Calculated properties

compound, case, theory, remark, smallest separation between an Mo atom of the molecule and an H atom of an inhibitor [Å], Mo height of the precursor above the pristine layer's top heavy atom [Å], net Bader charge on the adsorbed molecule [e]
bare Mo(110), "MoCl5 adsorbed on a full inhibitor layer of butylphosphonic acid (bound by BuPO3H2 → PC4H10O3* + ½ H2; 5.9 per nm²), 1.54 nm² cell", r²SCAN+rVV10, "the adsorbed precursor is ionized, so this holds only at about one per cell", 2.77, 2.9, -0.68